DFT results

We ran hybrid DFT (HSE06) on Li2Ta3 (space group I4/mmm, no. 139) (at the lattice parameters of Ta3Cu2) and found that its lowest optical phonon at the zone centre (negative if imaginary) is 94.12 cm⁻¹. When Hf2Mg2Zr (space group I4/mmm, no. 139) is calculated with r2SCAN+SOC, the formation energy is 0.03 eV per atom. When C2N2Ti7Zr (space group Imm2, no. 44) is calculated with DFT (PBEsol), the volume is 12.9 Å³ per atom. We ran hybrid DFT (HSE06) on PtRhTi2 (space group P4/mmm, no. 123) and found that its calculated band gap is 0.00 eV. When As3CoNi3Pd2 (space group Amm2, no. 38) is calculated with DFT (r2SCAN), the density is 9.451 g/cm³, the mean distance to the nearest neighbour is 2.363 Å, the lattice constant a is 3.564 Å, the lattice constant b is 10.49 Å, the lattice constant c is 6.319 Å and the mean distance from Co to its 11 nearest neighbours is 2.668 Å. When CdHg2Se5Zn2 (space group I-4m2, no. 119) (+2% biaxial strain parallel to (001), zero out-of-plane strain) is calculated with DFT (r2SCAN), the calculated band gap is 0.38 eV. When NiPtTe4 (space group P2/m, no. 10) is calculated with rVV10, the volume is 25.3 Å³ per atom. We ran hybrid DFT (HSE06) on Al2GaInP2Sb2 (space group P2, no. 3) (remark: without LO-TO splitting) and found that its highest zone-center phonon frequency is 382 cm⁻¹.